Simulation summary

According to DFT-r2SCAN, BiCa2IO6 in R3 has a frequency of the lowest Γ-point optical mode (negative values denote imaginary frequencies) of 104.2 cm-1. At the HSE12 level, Y2CuNi in P4/mmm shows a frequency of the lowest Γ-point optical mode (negative values denote imaginary frequencies) of 79.54 cm-1.